Simulation summary

Ga7AlAs8 in F-43m, Ge on Al's site, an ordered alloy
functional: DD-RSH-CAM
remark: spin-orbit coupling matters here, and is left out; a less sure level; this method missed its lab check
transition level above valence band (+1/0): 1.69 eV
transition level below conduction band (+1/0): 0.02 eV

excess Mo atom in non-crystalline MgSiO<sub>3</sub>, averaged over the lowest-energy site in each cell
functional: r2SCAN+rVV10 on r2SCAN geometries
remark: not checked against measurements; a learned potential made the glass
transition level above valence band (+4/+3): 0.45 eV
transition level above valence band (+3/+1): 2.29 eV
transition level above valence band (+1/0): 3.24 eV

alpha-Si<sub>3</sub>N<sub>4</sub> in P31c, point defect Ce<sub>Si</sub>, 6c Wyckoff site, 4 N neighbors, mean distance 1.74 Å
functional: r2SCAN with HSE06 band edges
remark: less sure for a partly filled d or f shell; the carriers may be the host's own; a charge may not be stable; the host's gap may be too narrow; not checked against measurements
transition level above valence band (+2/+1): 0.81 eV
transition level below conduction band (+2/+1): 5.32 eV

ordered Hf<sub>0.5</sub>Zr<sub>0.5</sub>O<sub>2</sub> in Pc, Ta<sub>Hf</sub>–Sc<sub>Hf</sub>, ordered alloy, ground-state structure in each charge state
functional: HSE06
remark: not checked against measurements
transition level above valence band (0/-1): 4.84 eV
pressure coefficient of the transition level's height above the valence band (0/-1): 15 meV/GPa
pressure coefficient of the transition level's depth below the conduction band (0/-1): -4 meV/GPa